Calculations on the (110) surface of rock-salt TaC in Fm-3m (9.4 Å film) with PBEsol yield a work function φ of 4.07 eV. When TaC (Fm-3m) is measured, the work function is 3.8 eV.
Calculations on FeB-type TiSi (100) in #62 (13.1 Å film) with PBE yield a work function φ of 2.94 eV.
Calculations on Ca2Sn (001) in #62 (4.8 Å film) with PBE+D3(BJ) yield a work function φ of 2.43 eV.
With LDA, we obtain for the (100) surface of Cu2Sb-type MnAlGe in P4/nmm (7.7 Å film) a work function φ of 4.58 eV.
Calculations on Sc2Co (101) in #140 (8.4 Å film) with r2SCAN yield a work function φ of 3.46 eV.
Calculations on the (100) surface of MoAs2 in C2/m (7.9 Å film) with PBEsol yield a work function φ of 4.57 eV.
Calculations on the (010) surface of TiGeSi in C2/c (8.4 Å film) with PBE yield a work function φ of 4.44 eV.
Calculations on the (10-10) surface of PtAu in R-3m (4.9 Å film) with PBE yield a work function φ of 5.68 eV.
Calculations on NbP (110) in #109 (3.5 Å film) with PBEsol yield a work function φ of 4.35 eV.
With PW91, we obtain for Na4PdPtAs4 (100) in #12 (6.8 Å film) a work function φ of 2.14 eV.
With MS2, we obtain for NiAs-type VP (10-10) in #194 (13.6 Å film) a work function φ of 4.81 eV.
Calculations on YTh3 (111) in #221 (11.5 Å film) with r2SCAN+D3(BJ) yield a work function φ of 3.63 eV.